LAK on r2SCAN geometries gives a Zn atom (with a share of the trapped electrons; neighbours O at 1.93, 2.02 and 2.24 Å; nearest metal Zn at 2.42 Å; 3.48 Å from the defect) at interstitial H (charge -1; as a hydroxyl; nearest metals In at 2.7 Å, In at 2.8 Å, Ga at 3.2 Å, In at 3.5 Å and Zn at 3.5 Å) in InGaZnO4 (amorphous, quench rate = 270 K/ps) (remark: such values missed their lab check; a learned potential made the glass; it may ionize in a larger cell; metals trap two of the electrons, and in HSE06 such forms are almost never as stable as charge +1) a C_Q(⁶⁷Zn) of 25.6 MHz and an electric-field-gradient (EFG) asymmetry η of 0.64.